Simulation summary

* amorphous InGaZnO4 of low density (4.75 g/cm³), O atom (bonded to 3 In at 2.08 to 2.12 Å), defect-free, quenched sample 7: HSE06 on r2SCAN geometries (remark: such values missed their lab check; a learned potential made the glass) quadrupole coupling C_Q of ¹⁷O 5.15 MHz